Relaxed structures from a DFT study of C on Ge's site at the Lomer edge dislocation in Ge (Fd-3m)

They can include metastable forms and reference structures, such as a clean host or a free molecule. Learned potentials proposed many of the starting structures, and made any amorphous part.

The defect in the dipole's cell (CGe559), relaxed in r2SCAN:
560
Lattice="19.962 -20.1924 -2.0262 19.9653 20.1924 1.9898 0 0 16.0607" pbc="T T T"
Ge 12.611 -12.158 -0.058
Ge 27.849 -0.501 -0.055
Ge 33.37 -0.501 -0.062
Ge 20.046 -18.036 -0.018
Ge 22.151 -16.591 -0.021
Ge 18.168 -16.55 -0.018
Ge 20.484 -12.272 -0.02
Ge 24.498 -12.269 -0.024
Ge 16.585 -12.21 -0.013
Ge 14.623 -10.816 -0.041
Ge 18.556 -10.79 -0.015
Ge 22.495 -10.819 -0.023
Ge 26.567 -10.843 -0.026
Ge 8.648 -6.78 -0.008
Ge 12.64 -6.778 -0.012
Ge 16.513 -6.616 -0.012
Ge 20.393 -6.49 -0.019
Ge 24.428 -6.444 -0.024
Ge 28.558 -6.297 -0.027
Ge 32.659 -6.297 -0.03
Ge 10.643 -5.479 -0.01
Ge 6.785 -5.27 -0.008
Ge 14.504 -5.27 -0.012
Ge 18.349 -5.063 -0.015
Ge 22.333 -5.03 -0.02
Ge 26.401 -4.945 -0.025
Ge 34.816 -4.945 -0.032
Ge 30.608 -4.761 -0.028
Ge 9.398 -1.314 -0.008
Ge 11.891 -1.315 -0.009
Ge 5.634 -0.824 -0.004
Ge 15.654 -0.823 -0.015
Ge 1.603 -0.748 -0.002
Ge 19.687 -0.748 -0.018
Ge 23.732 -0.686 -0.024
Ge 37.486 -0.685 -0.038
Ge 30.609 4.178 1.864
Ge 28.643 8.033 1.935
Ge 19.685 -19.443 1.99
Ge 22.334 -15.156 1.987
Ge 18.356 -15.132 1.99
Ge 20.394 -13.697 1.988
Ge 24.424 -13.735 1.984
Ge 16.518 -13.582 1.993
Ge 14.638 -9.465 1.975
Ge 10.644 -9.444 1.992
Ge 18.556 -9.399 1.993
Ge 22.497 -9.365 1.985
Ge 26.569 -9.337 1.982
Ge 30.608 -9.327 1.979
Ge 8.634 -8.117 1.995
Ge 12.653 -8.115 1.991
Ge 16.565 -8.007 1.984
Ge 20.484 -7.918 1.989
Ge 24.499 -7.913 1.983
Ge 28.582 -7.817 1.98
Ge 10.644 -4.18 2
Ge 6.872 -3.91 2.001
Ge 14.419 -3.91 1.997
Ge 18.167 -3.648 1.993
Ge 22.156 -3.594 1.985
Ge 26.28 -3.466 1.971
Ge 34.938 -3.466 1.965
Ge 30.61 -3.214 1.973
Ge 8.873 -2.604 1.999
Ge 12.416 -2.605 1.998
Ge 5.194 -2.224 2.004
Ge 16.095 -2.223 1.993
Ge 20.044 -2.158 1.991
Ge 24.071 -2.102 1.984
Ge 37.146 -2.101 1.97
Ge 28.251 -1.926 1.964
Ge 32.966 -1.927 1.958
Ge 8.274 1.971 2.001
Ge 13.015 1.971 1.994
Ge 4.105 2.112 2.005
Ge 17.185 2.113 1.99
Ge 21.207 2.156 1.987
Ge 25.16 2.226 1.985
Ge 36.057 2.227 1.974
Ge 28.838 2.609 1.976
Ge 32.38 2.607 1.975
Ge 10.644 3.241 1.998
Ge 6.303 3.497 2.001
Ge 14.986 3.496 1.994
Ge 19.1 3.602 1.99
Ge 23.083 3.642 1.987
Ge 26.835 3.912 1.976
Ge 34.381 3.913 1.972
Ge 8.62 7.832 1.999
Ge 12.672 7.832 1.996
Ge 16.755 7.923 1.992
Ge 20.77 7.921 1.986
Ge 24.668 7.982 1.985
Ge 10.645 9.341 1.997
Ge 14.685 9.349 1.994
Ge 18.757 9.372 1.99
Ge 22.697 9.403 1.986
Ge 26.63 9.375 1.956
Ge 30.609 9.416 1.97
Ge 24.741 13.576 1.986
Ge 16.828 13.748 1.994
Ge 20.861 13.703 1.99
Ge 22.904 15.129 1.989
Ge 18.92 15.163 1.991
Ge 30.61 5.452 3.933
Ge 20.049 -18.035 3.997
Ge 22.154 -16.59 3.994
Ge 18.172 -16.549 3.997
Ge 20.489 -12.269 3.997
Ge 24.5 -12.267 3.992
Ge 16.585 -12.214 4.001
Ge 12.646 -12.107 4.004
Ge 14.649 -10.782 4.002
Ge 18.557 -10.794 4
Ge 22.499 -10.816 3.994
Ge 26.569 -10.841 3.99
Ge 8.648 -6.789 4.007
Ge 12.64 -6.788 4.003
Ge 16.5 -6.639 4.001
Ge 20.392 -6.49 3.995
Ge 24.43 -6.438 3.987
Ge 28.559 -6.294 3.986
Ge 32.659 -6.294 3.983
Ge 10.643 -5.488 4.005
Ge 6.787 -5.276 4.007
Ge 14.501 -5.276 4.003
Ge 18.339 -5.077 3.997
Ge 22.332 -5.028 3.993
Ge 26.404 -4.935 3.983
Ge 34.812 -4.936 3.976
Ge 30.608 -4.757 3.982
Ge 9.399 -1.314 4.005
Ge 11.891 -1.315 4.005
Ge 5.637 -0.825 4.011
Ge 15.651 -0.824 3.999
Ge 1.607 -0.747 4.013
Ge 19.683 -0.747 3.997
Ge 23.726 -0.687 3.993
Ge 37.492 -0.686 3.979
Ge 27.833 -0.539 3.989
Ge 33.385 -0.538 3.982
Ge 7.865 0.553 4.009
Ge 13.422 0.554 4.002
Ge 3.762 0.693 4.013
Ge 17.526 0.694 3.998
Ge 21.566 0.749 3.995
Ge 25.602 0.829 3.992
Ge 35.617 0.831 3.981
Ge 29.364 1.329 3.986
Ge 31.853 1.328 3.986
Ge 10.645 4.778 4.005
Ge 6.436 4.96 4.009
Ge 14.855 4.96 4.002
Ge 18.919 5.037 3.997
Ge 22.898 5.06 3.994
Ge 26.746 5.268 3.986
Ge 34.472 5.268 3.982
Ge 8.593 6.312 4.007
Ge 12.696 6.312 4.004
Ge 16.827 6.456 4.001
Ge 20.859 6.495 3.997
Ge 24.734 6.61 3.991
Ge 28.622 6.758 3.98
Ge 32.596 6.76 3.977
Ge 26.616 10.726 3.971
Ge 18.757 10.826 3.998
Ge 22.697 10.794 3.994
Ge 14.685 10.855 4.002
Ge 24.689 12.185 3.982
Ge 16.754 12.279 4
Ge 20.768 12.275 3.996
Ge 12.671 12.375 4.003
Ge 23.088 16.544 3.998
Ge 19.099 16.599 3.997
Ge 21.21 18.034 3.997
Ge 19.686 -19.445 6.004
Ge 22.334 -15.156 6.003
Ge 18.355 -15.132 6.006
Ge 20.393 -13.698 6.004
Ge 24.424 -13.736 5.999
Ge 16.518 -13.583 6.009
Ge 14.638 -9.465 6.029
Ge 10.645 -9.443 6.018
Ge 18.558 -9.398 6.006
Ge 22.501 -9.36 6.001
Ge 26.571 -9.334 5.998
Ge 30.608 -9.324 5.995
Ge 8.634 -8.116 6.019
Ge 12.653 -8.115 6.015
Ge 16.565 -8.007 6.018
Ge 20.485 -7.916 6.004
Ge 24.504 -7.904 5.999
Ge 28.583 -7.813 5.996
Ge 10.644 -4.181 6.011
Ge 6.872 -3.911 6.013
Ge 14.418 -3.911 6.009
Ge 18.165 -3.649 6.001
Ge 22.153 -3.596 6.001
Ge 26.27 -3.481 5.997
Ge 34.948 -3.481 5.991
Ge 30.61 -3.226 5.994
Ge 8.873 -2.604 6.012
Ge 12.416 -2.606 6.011
Ge 5.195 -2.224 6.017
Ge 16.094 -2.223 6.006
Ge 20.042 -2.159 6.002
Ge 24.067 -2.105 6.001
Ge 37.149 -2.104 5.987
Ge 28.24 -1.956 5.997
Ge 32.976 -1.957 5.991
Ge 8.275 1.97 6.016
Ge 13.015 1.97 6.009
Ge 4.107 2.112 6.02
Ge 17.184 2.113 6.005
Ge 21.204 2.157 6.002
Ge 25.156 2.225 6
Ge 36.062 2.226 5.989
Ge 28.835 2.61 5.995
Ge 32.383 2.608 5.994
Ge 10.644 3.241 6.013
Ge 6.304 3.497 6.016
Ge 14.984 3.497 6.01
Ge 19.098 3.603 6.005
Ge 23.08 3.642 6.002
Ge 26.831 3.911 5.997
Ge 34.385 3.911 5.993
Ge 30.609 4.179 5.994
Ge 8.62 7.833 6.015
Ge 12.671 7.833 6.012
Ge 16.753 7.925 6.009
Ge 20.765 7.923 6.004
Ge 24.668 7.979 5.999
Ge 28.608 8.084 5.997
Ge 10.645 9.343 6.013
Ge 14.683 9.351 6.011
Ge 18.754 9.376 6.008
Ge 22.696 9.4 6.001
Ge 26.604 9.409 5.998
Ge 30.609 9.42 5.995
Ge 24.754 13.554 5.998
Ge 20.861 13.703 6.003
Ge 16.825 13.754 6.004
Ge 22.914 15.114 6.001
Ge 18.921 15.165 6.004
Ge 20.047 -18.037 8.012
Ge 18.169 -16.551 8.012
Ge 22.152 -16.592 8.009
Ge 20.485 -12.271 8.013
Ge 24.499 -12.268 8.007
Ge 16.586 -12.21 8.015
Ge 14.623 -10.816 8.044
Ge 18.557 -10.79 8.013
Ge 22.496 -10.817 8.008
Ge 26.568 -10.841 8.005
Ge 8.648 -6.779 8.023
Ge 12.64 -6.778 8.019
Ge 16.514 -6.616 8.014
Ge 20.394 -6.488 8.011
Ge 24.432 -6.437 8.011
Ge 28.559 -6.293 8.006
Ge 32.658 -6.293 8.003
Ge 10.643 -5.479 8.02
Ge 6.785 -5.27 8.023
Ge 14.504 -5.27 8.018
Ge 18.35 -5.062 8.012
Ge 22.334 -5.028 8.01
Ge 26.405 -4.935 8.013
Ge 34.811 -4.935 8.006
Ge 30.608 -4.757 8.006
Ge 9.399 -1.315 8.019
Ge 11.891 -1.315 8.019
Ge 1.608 -0.75 8.027
Ge 5.637 -0.825 8.025
Ge 15.651 -0.824 8.014
Ge 19.682 -0.75 8.011
Ge 23.726 -0.688 8.01
Ge 37.492 -0.687 7.995
Ge 27.833 -0.539 8.006
Ge 33.386 -0.539 8
Ge 7.866 0.553 8.023
Ge 13.422 0.553 8.016
Ge 3.762 0.692 8.027
Ge 17.526 0.694 8.012
Ge 21.565 0.747 8.009
Ge 25.602 0.829 8.008
Ge 35.617 0.83 7.996
Ge 29.364 1.328 8.003
Ge 31.853 1.328 8.003
Ge 10.645 4.778 8.021
Ge 6.436 4.96 8.024
Ge 14.855 4.96 8.017
Ge 18.919 5.037 8.013
Ge 22.898 5.059 8.01
Ge 26.746 5.267 8.007
Ge 34.472 5.267 8.003
Ge 8.593 6.312 8.022
Ge 12.696 6.312 8.019
Ge 16.827 6.456 8.016
Ge 20.86 6.495 8.012
Ge 24.734 6.61 8.007
Ge 28.622 6.758 8.013
Ge 32.596 6.76 8.01
Ge 26.615 10.727 8.025
Ge 18.753 10.831 8.015
Ge 22.696 10.795 8.007
Ge 14.684 10.859 8.018
Ge 24.688 12.186 8.016
Ge 16.75 12.288 8.016
Ge 20.767 12.277 8.011
Ge 12.67 12.379 8.019
Ge 23.089 16.543 8.006
Ge 19.101 16.597 8.013
Ge 21.212 18.033 8.007
Ge 12.611 -12.158 8.065
Ge 30.61 5.452 8.056
Ge 19.678 -19.444 10.02
Ge 22.331 -15.158 10.018
Ge 18.349 -15.136 10.023
Ge 20.39 -13.7 10.02
Ge 24.422 -13.737 10.015
Ge 16.527 -13.572 10.022
Ge 10.644 -9.433 10.032
Ge 14.656 -9.434 10.023
Ge 18.56 -9.397 10.021
Ge 22.5 -9.364 10.016
Ge 26.57 -9.336 10.013
Ge 30.608 -9.327 10.01
Ge 8.633 -8.108 10.031
Ge 12.654 -8.107 10.027
Ge 16.581 -7.987 10.021
Ge 20.487 -7.916 10.019
Ge 24.501 -7.912 10.014
Ge 28.583 -7.817 10.011
Ge 10.644 -4.177 10.028
Ge 6.871 -3.907 10.03
Ge 14.42 -3.907 10.026
Ge 18.169 -3.644 10.02
Ge 22.156 -3.594 10.018
Ge 26.281 -3.466 10.024
Ge 34.938 -3.466 10.017
Ge 30.61 -3.214 10.015
Ge 8.872 -2.601 10.028
Ge 12.416 -2.603 10.027
Ge 5.192 -2.222 10.033
Ge 16.096 -2.22 10.022
Ge 20.046 -2.155 10.021
Ge 24.071 -2.102 10.019
Ge 37.145 -2.101 10.005
Ge 28.252 -1.926 10.031
Ge 32.966 -1.926 10.025
Ge 8.274 1.97 10.031
Ge 13.016 1.97 10.024
Ge 4.105 2.111 10.035
Ge 17.185 2.112 10.02
Ge 21.206 2.155 10.017
Ge 25.161 2.226 10.015
Ge 36.058 2.227 10.004
Ge 28.838 2.609 10.014
Ge 32.38 2.607 10.013
Ge 10.644 3.241 10.028
Ge 6.303 3.496 10.031
Ge 14.986 3.496 10.025
Ge 19.1 3.601 10.021
Ge 23.083 3.641 10.017
Ge 26.835 3.912 10.017
Ge 34.382 3.912 10.013
Ge 8.62 7.833 10.03
Ge 12.672 7.832 10.027
Ge 16.754 7.924 10.024
Ge 20.769 7.922 10.019
Ge 24.667 7.983 10.013
Ge 10.645 9.343 10.028
Ge 14.684 9.351 10.025
Ge 18.756 9.374 10.022
Ge 22.696 9.404 10.014
Ge 26.63 9.375 10.04
Ge 30.609 9.416 10.02
Ge 24.741 13.577 10.012
Ge 20.859 13.704 10.019
Ge 16.823 13.755 10.028
Ge 22.903 15.13 10.016
Ge 18.919 15.165 10.021
Ge 30.609 4.178 10.125
Ge 28.643 8.034 10.057
Ge 20.006 -18.032 12.028
Ge 18.112 -16.551 12.028
Ge 22.128 -16.592 12.025
Ge 20.489 -12.27 12.027
Ge 24.501 -12.268 12.022
Ge 16.591 -12.206 12.031
Ge 12.664 -12.091 12.034
Ge 14.663 -10.766 12.032
Ge 18.562 -10.789 12.03
Ge 22.499 -10.818 12.023
Ge 26.569 -10.842 12.02
Ge 8.647 -6.776 12.037
Ge 12.641 -6.775 12.034
Ge 16.513 -6.617 12.032
Ge 20.393 -6.49 12.026
Ge 24.428 -6.443 12.022
Ge 28.559 -6.297 12.019
Ge 32.659 -6.297 12.016
Ge 10.643 -5.478 12.036
Ge 6.784 -5.268 12.038
Ge 14.505 -5.268 12.033
Ge 18.349 -5.063 12.028
Ge 22.333 -5.03 12.025
Ge 26.401 -4.945 12.021
Ge 34.816 -4.945 12.014
Ge 30.608 -4.761 12.016
Ge 9.398 -1.313 12.036
Ge 11.891 -1.313 12.035
Ge 5.634 -0.824 12.042
Ge 15.654 -0.823 12.03
Ge 1.602 -0.746 12.045
Ge 19.688 -0.746 12.029
Ge 23.732 -0.686 12.027
Ge 37.486 -0.685 12.013
Ge 33.37 -0.501 12.044
Ge 7.864 0.554 12.039
Ge 13.425 0.554 12.032
Ge 3.758 0.693 12.043
Ge 17.531 0.694 12.028
Ge 21.574 0.748 12.025
Ge 25.611 0.828 12.022
Ge 35.608 0.829 12.011
Ge 10.645 4.778 12.035
Ge 6.434 4.959 12.039
Ge 14.856 4.959 12.032
Ge 18.922 5.035 12.028
Ge 22.904 5.056 12.027
Ge 26.734 5.283 12.019
Ge 34.485 5.282 12.015
Ge 8.592 6.312 12.037
Ge 12.697 6.311 12.034
Ge 16.829 6.455 12.031
Ge 20.862 6.493 12.028
Ge 24.725 6.62 12.019
Ge 18.754 10.828 12.029
Ge 22.694 10.797 12.022
Ge 26.598 10.757 12.019
Ge 14.684 10.856 12.033
Ge 24.673 12.205 12.019
Ge 16.752 12.28 12.031
Ge 20.765 12.276 12.026
Ge 12.671 12.375 12.034
Ge 23.086 16.548 12.025
Ge 19.099 16.599 12.03
Ge 21.208 18.037 12.026
Ge 27.849 -0.502 12.051
Ge 29.373 1.387 12.055
Ge 31.845 1.387 12.055
Ge 28.669 6.689 12.083
Ge 32.55 6.689 12.081
Ge 30.61 5.264 12.329
Ge 19.678 -19.446 14.036
Ge 22.331 -15.157 14.032
Ge 18.349 -15.135 14.034
Ge 20.39 -13.7 14.031
Ge 24.422 -13.737 14.028
Ge 16.526 -13.572 14.041
Ge 10.644 -9.433 14.039
Ge 14.656 -9.434 14.041
Ge 18.56 -9.397 14.038
Ge 22.5 -9.364 14.031
Ge 26.57 -9.337 14.027
Ge 30.608 -9.328 14.025
Ge 8.633 -8.108 14.044
Ge 12.654 -8.107 14.04
Ge 16.581 -7.987 14.042
Ge 20.487 -7.916 14.035
Ge 24.501 -7.912 14.029
Ge 28.583 -7.818 14.026
Ge 10.644 -4.177 14.044
Ge 6.871 -3.907 14.046
Ge 14.419 -3.907 14.042
Ge 18.168 -3.645 14.036
Ge 22.154 -3.597 14.032
Ge 26.27 -3.482 14.028
Ge 34.948 -3.483 14.021
Ge 30.61 -3.226 14.025
Ge 8.873 -2.601 14.044
Ge 12.416 -2.603 14.043
Ge 5.193 -2.222 14.049
Ge 16.096 -2.221 14.038
Ge 20.045 -2.157 14.036
Ge 24.069 -2.107 14.032
Ge 37.147 -2.106 14.018
Ge 28.242 -1.957 14.028
Ge 32.975 -1.957 14.021
Ge 8.269 1.97 14.047
Ge 13.021 1.97 14.04
Ge 17.202 2.113 14.036
Ge 21.248 2.16 14.033
Ge 25.246 2.229 14.03
Ge 35.973 2.23 14.02
Ge 29.052 2.847 14.025
Ge 32.166 2.846 14.025
Ge 10.643 3.242 14.043
Ge 6.294 3.496 14.047
Ge 14.994 3.496 14.04
Ge 19.124 3.601 14.036
Ge 23.141 3.64 14.033
Ge 26.908 3.944 14.027
Ge 34.309 3.944 14.023
C 30.609 4.123 14.025
Ge 8.62 7.832 14.044
Ge 12.671 7.832 14.042
Ge 16.753 7.924 14.038
Ge 20.765 7.923 14.033
Ge 24.662 7.986 14.029
Ge 28.59 8.1 14.027
Ge 10.645 9.341 14.043
Ge 14.683 9.35 14.04
Ge 18.753 9.374 14.037
Ge 22.691 9.404 14.031
Ge 26.59 9.425 14.028
Ge 30.609 9.418 14.025
Ge 24.742 13.575 14.029
Ge 16.827 13.748 14.038
Ge 20.86 13.703 14.034
Ge 22.904 15.128 14.032
Ge 18.92 15.163 14.035
Ge 4.088 2.113 14.051
Ge 30.61 5.264 15.721
Ge 13.424 0.553 16.048
Ge 17.53 0.694 16.044
Ge 21.573 0.747 16.041
Ge 25.611 0.829 16.039
Ge 35.607 0.829 16.028
Ge 29.373 1.388 15.995
Ge 31.845 1.387 15.994
Ge 14.857 4.959 16.047
Ge 18.923 5.036 16.042
Ge 22.905 5.056 16.037
Ge 26.734 5.283 16.035
Ge 34.484 5.283 16.03
Ge 12.697 6.311 16.049
Ge 16.829 6.455 16.045
Ge 20.863 6.492 16.04
Ge 24.726 6.621 16.038
Ge 28.669 6.688 15.969
Ge 32.549 6.69 15.966
Ge 18.754 10.827 16.045
Ge 22.694 10.797 16.039
Ge 26.598 10.757 16.038
Ge 14.684 10.856 16.048
Ge 24.673 12.205 16.04
Ge 16.752 12.28 16.046
Ge 20.765 12.276 16.042
Ge 12.67 12.375 16.049
Ge 23.086 16.547 16.041
Ge 19.101 16.596 16.044
Ge 21.209 18.035 16.041
Ge 7.864 0.553 16.055
Ge 3.758 0.692 16.059
Ge 10.645 4.778 16.051
Ge 6.434 4.96 16.054
Ge 8.592 6.311 16.052
